Simulation summary

crystal	space group	system	functional	remark	result
MgMoSe₄	P2/c, monoclinic	-	AM05	-	cell volume per atom 23 Å³/atom
Hf2Zr2NbS10	P3m1	I substituting for S (site 4 of 10), 1 in 30	r2SCAN	-	density of states within about 0.4 eV of the Fermi energy 0.280 states/eV per atom
GeSi₄C₅	C2, monoclinic	neutral C_Si (3-fold site), 40-atom supercell, referenced to the pure elements	HSE06	doubtful: it includes the strain energy of another functional's geometry	defect formation enthalpy ΔH_f 2.9 eV
Mg₂CdS₂Se	Cmc2₁, orthorhombic	-	PBEsol	-	computed smallest direct gap 2.281 eV
HfPt₂S₃Se₃	-	2D sheet	PBEsol	doubtful	electron affinity 4.9 eV
Ti₂Pd₂Ni₂InAl	P4̄m2, tetragonal	neutral Ni_In, 32-atom supercell, referenced to the pure elements	PET-OMat-S (machine-learned potential)	-	defect formation enthalpy ΔH_f 0.7 eV
Hf5Fe4Al	P4/mmm	-	r2SCAN	-	density of states within about 0.2 eV of the Fermi energy 0.535 states/eV per atom; maximum atom-resolved spin moment 1.305 μB
Ra₂AsI	R3̄m, rhombohedral	-	r2SCAN	-	CBM effective mass 0.46 m_0
Ni₃CuO	Pm3̄m, cubic	neutral Ni_Cu, supercell of 40 atoms	PBEsol	-	density of states within about 0.4 eV of the Fermi energy 1.186 states/eV per atom; spin polarization near E_F -13.52 %; maximum atom-resolved spin moment 0.640 μB
TaSi₂C₃(110) surface	Cmc2₁, orthorhombic	14.7 Å slab	vdW-DF3-opt1	-	work function 3.7 eV
TiMoSi(001) surface	Pnma, orthorhombic	16.1 Å slab	HSE06	-	work function 4.4 eV
LaTeO₄F	C2/m, monoclinic	-	SevenNet-0 (machine-learned potential)	-	lowest ω_opt(Γ) (< 0 if imaginary) 47.22 1/cm
Pd₇In₃(010) surface	C2/m, monoclinic	8.2 Å slab	HSE06	-	computed E_gap 0.0 eV
kesterite Cu₂ZnSnSe₄	-	Ir_Sn, Ir doping level: 12.5%	PBEsol	-	computed highest occupied to lowest unoccupied eigenvalue gap 0.000 eV
Hf₂RuSi₂(100) surface	P4/mbm, tetragonal	18.8 Å slab	PBEsol	-	density of states within about 0.2 eV of the Fermi energy 0.498 states/eV per atom
GaAl3B2P6	C2	Ge substituting for P (next to 2 Al and 2 B), 1 in 18	PET-OMat-S (machine-learned potential)	-	substitution energy 1.6 eV
Mg₂Y₃Au₃In	Amm2, orthorhombic	-	r2SCAN+D3(BJ)+SOC	-	density of states within about 0.2 eV of the Fermi energy 0.615 states/eV per atom
Ba4Bi2S	I4/mmm	-	r2SCAN+SOC	-	ΔE_f -1.4 eV/atom
Mo₂Zn₉Al₃	P3̄m1, trigonal	neutral Al_Zn (next to 2 Al, 2 Mo and 6 Zn), 42-atom supercell, referenced to the pure elements	HSE06	doubtful: it includes the strain energy of another functional's geometry	defect formation enthalpy ΔH_f 0.0 eV
CaV₂O₅	P2₁/m, monoclinic	Li_Ca, 1 in every 4 substituted	HSE06	doubtful	computed largest energy gap near the Fermi level 2.252 eV; net spin magnetization integrated over the cell 0.000 μB; maximum atom-resolved spin moment 0.686 μB
LaYAu₂Ge₂	Imm2, orthorhombic	-	r2SCAN+SOC	doubtful: it includes the strain energy of another functional's geometry	alloy formation enthalpy from the P63/mmc parent compounds LaAuGe and YAuGe 15.41 meV/atom
CaPdAgSi₂(100) surface	I4̄m2, tetragonal	8.4 Å slab	HSEsol	-	computed E_gap 0.0 eV
SrScCuSSe₂(110) surface	Cmcm, orthorhombic	3.7 Å slab	HSE06	-	computed smallest direct gap 1.995 eV
TaW₃	P4/mmm, tetragonal	Zr_Ta, 1 in every 8 substituted	PBEsol	-	density of states within about 0.4 eV of the Fermi energy 0.424 states/eV per atom
Sr₂NbN₃(001) surface	C2/c, monoclinic	12.5 Å slab	r2SCAN+SOC	doubtful: it includes the strain energy of another functional's geometry	surface energy σ 1.0 J m-2
PtNi₃Al₄	I4/mmm, tetragonal	-	PBEsol	-	density of states within about 0.4 eV of the Fermi energy 0.438 states/eV per atom
IrRh	R3̄m, rhombohedral	Cu_Ir, 1 in every 16 substituted	MACE-MPA-0 (machine-learned potential)	-	substitution energy 0.3 eV
Mg₂Zn₃S₅	Imm2, orthorhombic	neutral V_Zn (site 2 of 2), supercell of 30 atoms	r2SCAN	-	mean outward NN displacement Δr around the defect 0.014 angstrom; maximum host-atom displacement Δr_max 0.093 angstrom
Na₂AcYS₄	P2/m, monoclinic	neutral V_S (next to 1 Ac, 3 Na and 2 Y), 32-atom supercell, referenced to the pure elements	r2SCAN	-	defect formation enthalpy ΔH_f 5.2 eV
TiSi₂C₃	Cm, monoclinic	neutral V_Ti (site 2 of 2), 48-atom supercell, referenced to the pure elements	r2SCAN	-	defect formation enthalpy ΔH_f 6.6 eV
HfAuAl	P31m	neutral Hf vacancy, 27-atom cell, from the pure elements	PET-MAD-S 1.6 (machine-learned potential)	-	defect formation enthalpy ΔH_f 2.4 eV
Ba4BiSe2	I41/amd	I substituting for Se, 1 in 8	HSE06	-	density of states within about 0.4 eV of the Fermi energy 0.579 states/eV per atom